First-principles data

With r²SCAN+SOC, we obtain for the (1 0 0) face of ordered W0.75Mo0.25C in Imm2 (5.8 Å thick layer) a DOS near EF (about ±0.2 eV) of 0.519 states/eV per atom.
With r²SCAN+SOC, we obtain for the (11-20) face of BaZrP2 in R-3m (5.9 Å thick layer) a DOS near EF (about ±0.2 eV) of 0.493 states/eV per atom.
With BEEF-vdW, we obtain for a (11-20) film of RuCu (about 8 Å thick) a DOS near EF (about ±0.2 eV) of 1.333 states/eV per atom.
With HSE06, we obtain for HfTiSi in P4/nmm a DOS near EF (about ±0.2 eV) of 0.642 states/eV per atom.
With r²SCAN+SOC, we obtain for the (0 0 1) face of YPdGa in Pnma (7.5 Å thick layer) a DOS near EF (about ±0.2 eV) of 0.683 states/eV per atom.
With HSE06, we obtain for the (100) surface of Zr2AlSi2 in Immm (5.8 Å film) a DOS near EF (about ±0.2 eV) of 0.507 states/eV per atom.
With PBEsol, we obtain for the (0 0 1) face of SnTe3 in P4/nmm (12.9 Å thick layer) (remark: doubtful) a DOS near EF (about ±0.2 eV) of 0.553 states/eV per atom.
Calculations on the (1 1 0) face of VMo4Ir5 in P4/mmm (5.8 Å thick layer) with r2SCAN yield a DOS near EF (about ±0.2 eV) of 1.020 states/eV per atom.
Calculations on ScCuIn in P63/mmc with LDA yield a DOS near EF (about ±0.2 eV) of 0.786 states/eV per atom.
With HISS, we obtain for Nb2MnSi2 in P4/mbm (remark: not the ground state) a DOS near EF (about ±0.2 eV) of 0.296 states/eV per atom, a DOS spin polarization near EF of 61.81 % and a maximum atom-resolved spin moment of 4.077 Bohr magnetons.
Calculations on VTeSe4 in C2/m with r²SCAN+SOC yield a DOS near EF (about ±0.2 eV) of 0.247 states/eV per atom, a maximum atom-resolved spin moment of 1.612 Bohr magnetons and a largest single-atom μ_orb (magnitude) of 0.037 Bohr magnetons.
With r²SCAN+D3(BJ)+SOC, we obtain for IrRhZnSi in F-43m a DOS near EF (about ±0.2 eV) of 0.420 states/eV per atom and an average Fermi velocity of 3.931 10⁵ m/s.